polar orthorhombic HfO2 (Pca21), O self-interstitial, total magnetic moment 0 μB for q = 0 and 1 μB for q = -1 by HSE06 (remark: a lower electronic state was found; one charge is never the lowest (negative U); such values missed their lab check) → E(q = 0, R_eq of q = -1) − E(q = 0, R_eq of q = 0) 2.86 eV, Huang–Rhys S of the final charge state 0 after a vertical transition at the geometry of charge state -1 54, effective harmonic phonon energy of the q = 0 potential energy curve in the 0/-1 configuration coordinate diagram 51 meV, effective harmonic phonon energy of the q = -1 potential energy curve in the 0/-1 configuration coordinate diagram 38 meV